[PET-OMat-S (machine-learned potential)] tetragonal PbTiO3 (P4mm), +2% biaxial strain in the (001) plane, other dimensions held (remark: doubtful: it relaxed to a cell whose proportions differ from the given one's by over 8%): energy relative to the unstrained cell = 8.513 meV/atom, mean in-plane stress, positive in tension = 4.570 GPa
[r2SCAN] beta-K2CO3, uniaxial [010] strain of +0.5%: energy relative to the unstrained cell = 0.052 meV/atom, uniaxial stress, positive in tension = 0.310 GPa
[PET-MAD-S 1.6 (machine-learned potential)] SnGeS2 (R-3m): elastic constant C44 = 50.29 GPa, Poisson's ratio (Hill average) = 0.256, longitudinal speed of sound in a polycrystal = 4.593 km/s, transverse speed of sound in a polycrystal = 2.632 km/s, elastic Debye temperature = 309.3 K
[r2SCAN] Cu3Sn (No. 194), uniaxial [1-100] strain of -1.5% (remark: doubtful): density of states within about 0.2 eV of the Fermi level = 0.275 states/eV per atom